Calculated properties

compound	method	remark	log10 of the forward rate constant in s⁻¹ (200 °C)	log10 of the forward rate constant in s⁻¹ (300 °C)	log10 of the forward rate constant in s⁻¹ (400 °C)	log10 of the backward rate constant in s⁻¹ (300 °C, per site at unit coverages)	log10 of the reaction probability per collision from the gas (300 °C)
Al(CH3)Cl2* dissociation into AlCl2* and CH3* on the Al/Sc-terminated Al3Sc(111) surface	harmonic transition-state theory on rev-vdW-DF2	this method missed its lab check on barriers	3.8	5.2	6.2	7.7	0.0